Simulation summary

crystal  space group  functional  electron effective mass [electron masses]
TlPmMgBr$_6$  #163  r2SCAN+rVV10  1.20
Ca2TeO5  C2/c  r²SCAN  0.52
Gd3Al5O12  Ia-3d  r²SCAN  2.50
PbNb(PO$_4$)$_2$  #12  r²SCAN  5.80
C12H8CdCl2N2  C2/c  r2SCAN+rVV10  2.30
C13H17NO3S3  P-1  r2SCAN+rVV10  2.10
cubic inverse perovskite Ca$_3$SiO  -  r²SCAN  0.10
Ba$_2$MgH$_6$  #164  r²SCAN  0.42
Na5US5  C2/m  r²SCAN  9.20
Cs$_3$Mg$_2$Br$_7$  #139  r2SCAN+rVV10  0.44
AgRuO$_4$F  #12  r²SCAN  3.50
Li$_2$ScInO$_4$  #10  r²SCAN  0.48
Tl3LaTb2Se6  C2/m  r2SCAN+rVV10  0.91
TlAuCl4  C2/c  r2SCAN+rVV10  3.80
Ag$_6$ClF$_7$  #146  r²SCAN  4.00
CdPuCl$_6$  #12  r2SCAN+rVV10  11.00
Li$_2$PbPaBr$_8$  #2  r2SCAN+rVV10  30.00
CsLi3Cl4  Cmcm  r²SCAN  0.53
Tl$_2$PuBr$_2$Cl$_4$  #12  r2SCAN+rVV10  13.00
Ag$_2$CrO$_2$(PO$_4$)  #12  r2SCAN+U  8.20
KTl2CdCl5  Immm  r2SCAN+rVV10  0.39
TaFeOsAl  #216  r²SCAN  0.29
C$_{28}$H$_{28}$N$_2$NiO$_2$S$_4$  #2  r2SCAN+rVV10  11.00
post-perovskite NaMgF$_3$  -  r²SCAN  0.55